First-principles data

CuAlSiO4 (I-4) was studied in HSE, where its computed smallest direct gap equals 3.264 eV.